First-principles data

Cd6S2Se3Te (No. 8) by SCAN+rVV10 → me* 0.10 m_0
SnAl4SiTe2 (No. 82) by mBJ (remark: doubtful) → me* 0.41 m_0
orthorhombic CHN by EV93 → me* 1.12 m_0
C3H9In (No. 86), at 4.5 GPa by HSE06+D3(BJ) → me* 0.77 m_0
Ba2H3Br (No. 164) by vdW-DF3-opt1 → me* 0.53 m_0
C4HAs5 (No. 14) by rVV10 → me* 0.98 m_0
BiBaSe2F (No. 129), +1% uniaxial strain along [110] by GGA-PBEsol → me* 0.14 m_0
Sn2ZnMgO6 (No. 146), on the lattice of ZnCdSn2O6 by GGA-PBEsol → me* 0.21 m_0
PbSrH2O2ClBr (No. 156), +0.8% uniaxial strain along [11-20] by GGA-PBEsol → me* 0.46 m_0
TiBi2CaO6 (No. 146), at 16 GPa by r²SCAN → me* 1.13 m_0
C16H6Cl2N4 (No. 14) by rVV10 → me* 2.30 m_0
BiMgKI6 (No. 149), +0.5% biaxial strain in the (0001) plane by HSE → me* 1.05 m_0
Al6Ba4O12Te (No. 217) by GGA-PBEsol → me* 0.37 m_0
YAl3O6 (R-3) by GGA-PBEsol → me* 0.42 m_0
carbon dioxide (CO2) (No. 60) by DFT-LDA → me* 0.90 m_0
C6H8N8O8 (C2/m), at 6 GPa by HSE06+D3 → me* 1.19 m_0
ScSiGeTaO8 (I-4m2), +1.6% biaxial strain in the (001) plane by r²SCAN (remark: doubtful) → me* 2.31 m_0
SnSiGeO6 (P1), +2.4% biaxial strain in the (010) plane, other dimensions held by GGA-PBEsol → me* 0.49 m_0
carbon disulphide (CS2) (No. 60) by HSE06+D3 (remark: doubtful) → me* 1.52 m_0
GaSiSbN4 (No. 146) by rVV10 → me* 0.32 m_0
Hf4Sr3BaO12 (No. 38) by GGA-PBEsol → me* 0.60 m_0
CdMg3KP3 (No. 25) by GGA-PBEsol → me* 0.40 m_0
Ag2SbGaTe4 (C2) by HLE16 (remark: doubtful) → me* 0.70 m_0
PbCd3SeTe3 (No. 156) by HSE → me* 0.29 m_0
potassium niobium oxide (KNbO3) (No. 38), at 2.5 GPa by mTASK → me* 0.53 m_0
AlSiO3 (No. 162), +0.5% biaxial strain in the (0001) plane by GLLB-SC → me* 2.37 m_0
C8H18N2Te4 (C2/m) by rVV10 → me* 1.21 m_0
elemental chlorine (Cl) (No. 64), at 1.5 GPa by TASK (remark: doubtful) → me* 3.38 m_0
BaCa2AlO4F (I4/mcm) by GGA-PBEsol (remark: doubtful) → me* 1.56 m_0
Si4H11NO2Te (Pmn21) by HSE06+D3(BJ) → me* 1.08 m_0
CdRbCl2Br (No. 123) by BLYP → me* 0.19 m_0
xenon (Xe) (No. 225), at 4 GPa by DFT-LDA → me* 0.41 m_0